First-principles data

PBE gives Ba3SnTi2O9 (P4/mmm) (-1.6% uniaxial strain along [001]) a volume of 14 Å³/atom.
PET-OMat-S (machine-learned potential) predicts that ordered CeTe0.5S0.5 (No. 123) has a volume of 28 Å³/atom.